{"compound": "corderoite (Hg3S2Cl2)", "space_group": "I213", "method": "HSE", "net magnetic moment μ [μ_B/atom]": 0.0}
{"compound": "BiO3RbSr", "space_group": "#147", "method": "r²SCAN", "net magnetic moment μ [μ_B/atom]": 0.0}
{"compound": "Sr2Ge2SeS3", "space_group": "Cc", "method": "r²SCAN", "net magnetic moment μ [μ_B/atom]": 0.0}
{"compound": "CaCuFTe", "space_group": "#129", "method": "r2SCAN+rVV10", "net magnetic moment μ [μ_B/atom]": 0.0}